Computed values

Zn3CdCl6Br2 (P3m1) / PET-MAD-S 1.6+D3(BJ) (machine-learned potential) (remark: doubtful: the cell and its end members may not have kept one structure) / mixing energy relative to Cd2Cl3Br and Zn2Cl3Br in the P3m1 structure 11.4 meV per atom